| compound | symmetry | system | functional | remark | formation energy [eV] |
|---|---|---|---|---|---|
| hexagonal Hf₃RhCoCuAl₃ | P6̄, hexagonal | neutral antisite aluminum on the hafnium sublattice (Al_Hf), 27-atom host supercell, chemical potentials taken from the elemental phases | r2SCAN+SOC | doubtful: it includes the strain energy of another functional's geometry | 1.06 |
| orthorhombic CsGaP | Immm, orthorhombic | neutral hydrogen interstitial defect (Hᵢ), 30-atom host supercell, chemical potentials taken from the elemental phases | GGA-PBEsol | - | -0.12 |
| monoclinic BaTiO₃ | C2/m, monoclinic | neutral hydrogen interstitial defect (Hᵢ), 30-atom host supercell, chemical potentials taken from the elemental phases | r²SCAN | - | 0.85 |
| GaAl3As2Sb2 | P-4m2 | neutral Al-on-As antisite, 32-atom cell, from the pure elements | LDA | doubtful: it includes the strain energy of another functional's geometry | 3.04 |
| tetragonal Na₃GaI₄ | I4/mmm, tetragonal | neutral sodium vacancy (V_Na) (site 1 of 2), 32-atom host supercell, chemical potentials taken from the elemental phases | BEEF-vdW | doubtful: it includes the strain energy of another functional's geometry | 2.56 |
| tetragonal Fe₂PtPdNi₄ | P4/mmm, tetragonal | neutral platinum vacancy (V_Pt), 32-atom host supercell, chemical potentials taken from the elemental phases | r²SCAN | - | 2.59 |
| rhombohedral InGa₅Sb₆ | R3, rhombohedral | neutral antisite indium on the gallium sublattice (In_Ga) (site 2 of 3), 24-atom host supercell, chemical potentials taken from the elemental phases | mBEEF | doubtful: it includes the strain energy of another functional's geometry | 0.12 |
| Ti3FePd12 | P-6m2 | neutral Fe-on-Ti antisite (site 2 of 2), 48-atom cell, from the pure elements | PET-OMat-S (machine-learned potential) | - | 2.21 |
| monoclinic TaSnPt₂Se₈ | Pm, monoclinic | neutral selenium vacancy (V_Se) (site 5 of 8), 24-atom host supercell, chemical potentials taken from the elemental phases | r2SCAN+D3(BJ) | - | 1.82 |
| tetragonal Ba₂Au₃Sn₄As | P4̄m2, tetragonal | neutral native gold interstitial (Auᵢ), 30-atom host supercell, chemical potentials taken from the elemental phases | r²SCAN | - | 0.52 |
| cubic Nb₆WAl | Pm3̄, cubic | neutral tungsten vacancy (V_W), 32-atom host supercell, chemical potentials taken from the elemental phases | r²SCAN | - | 2.96 |
| hexagonal SnGe₂C | P6̄m2, hexagonal | neutral carbon vacancy (V_C), 32-atom host supercell, chemical potentials taken from the elemental phases | r2SCAN+D3(BJ) | doubtful: it includes the strain energy of another functional's geometry | -0.53 |
| monoclinic Sc₃Hf₂ZrN₆ | C2/m, monoclinic | neutral nitrogen vacancy (V_N) (site 2 of 2), 36-atom host supercell, chemical potentials taken from the elemental phases | PET-OMat-S (machine-learned potential) | - | 4.04 |
| Ti3Pd5 | Ibam | neutral C interstitial, 32-atom cell, Pd-rich | vdW-DF3-opt1 | doubtful: it includes the strain energy of another functional's geometry | 0.12 |
| rhombohedral Mg₃Ag₄Al | R3̄m, rhombohedral | neutral silver vacancy (V_Ag) (14-fold site), 32-atom host supercell, chemical potentials taken from the elemental phases | HSE06 | doubtful: it includes the strain energy of another functional's geometry | 0.82 |
| LiAlPb2O6 | R3 | neutral O interstitial, 40-atom cell, from the pure elements | HSE06 | doubtful: it includes the strain energy of another functional's geometry | 2.06 |
| Cu4In3AlO8 | P-3m1 | neutral In vacancy (site 2 of 2), 48-atom cell, from the pure elements | r²SCAN | - | 6.65 |
| CdGa2O4 | P-42m | neutral O vacancy, 28-atom cell, from the pure elements | WC | doubtful: it includes the strain energy of another functional's geometry | 3.71 |
| monoclinic Ru₆ZnSi₅ | C2/m, monoclinic | neutral antisite zinc on the silicon sublattice (Zn_Si) (site 2 of 3), 24-atom host supercell, chemical potentials taken from the elemental phases | GGA-PBEsol | - | 1.38 |
| monoclinic KTaS₅ | P2₁/c, monoclinic | neutral potassium vacancy (V_K) (9-fold site), 56-atom host supercell, chemical potentials taken from the elemental phases | TM | doubtful: it includes the strain energy of another functional's geometry | 3.66 |
| trigonal Ga₆PAs₂Sb₃ | P3m1, trigonal | neutral hydrogen interstitial defect (Hᵢ), 36-atom host supercell, chemical potentials taken from the elemental phases | GGA-PBEsol | - | 1.26 |
| SrRhGe3 | I4mm | neutral Ge vacancy (4-fold site), 25-atom cell, from the pure elements | HSE06 | doubtful: it includes the strain energy of another functional's geometry | 1.76 |
| tetragonal Li₂HgSiSe₄ | I4̄2m, tetragonal | neutral lithium vacancy (V_Li), 32-atom host supercell, chemical potentials taken from the elemental phases | SevenNet-l3i5 (machine-learned potential) | - | 2.28 |
| tetragonal MgCu₂SnTe₄ | P4̄2m, tetragonal | neutral antisite tellurium on the tin sublattice (Te_Sn), 32-atom host supercell, chemical potentials taken from the elemental phases | BEEF-vdW | doubtful: it includes the strain energy of another functional's geometry | 1.43 |
| ScTiN | Pnma | neutral Ti vacancy, 24-atom cell, from the pure elements | GGA-PBEsol | - | 3.09 |
| tetragonal Sr₂Ir₂GaSi | P4mm, tetragonal | neutral iridium vacancy (V_Ir), 24-atom host supercell, chemical potentials taken from the elemental phases | PET-MAD-S 1.6 (machine-learned potential) | - | 1.75 |
| hexagonal CeNi₂Al₃ | P6/mmm, hexagonal | neutral antisite cerium on the nickel sublattice (Ce_Ni), 36-atom host supercell, chemical potentials taken from the elemental phases | GGA-PBEsol | - | 3.21 |
| monoclinic TaW₂MoGe₈ | Pm, monoclinic | neutral germanium vacancy (V_Ge) (site 2 of 8), 24-atom host supercell, chemical potentials taken from the elemental phases | AM05 | doubtful: it includes the strain energy of another functional's geometry | 2.19 |
| LaNi4Zn2 | I4/mmm | neutral La-on-Zn antisite, 28-atom cell, from the pure elements | GGA-PBEsol | - | 1.58 |
| Ta2NbWSi8 | P2/m | neutral Nb-on-Ta antisite (site 1 of 2), 24-atom cell, from the pure elements | HSE06 | doubtful: it includes the strain energy of another functional's geometry | -0.19 |
| monoclinic Pb₄SSeTe₂ | P2/m, monoclinic | neutral antisite sulfur on the tellurium sublattice (S_Te) (site 2 of 2), 32-atom host supercell, chemical potentials taken from the elemental phases | HSE06 | doubtful: it includes the strain energy of another functional's geometry | 0.01 |
| ZrTiPd14 | P4/mmm | neutral Pd vacancy (site 5 of 5), 32-atom cell, from the pure elements | r2SCAN+SOC | doubtful: it includes the strain energy of another functional's geometry | 1.60 |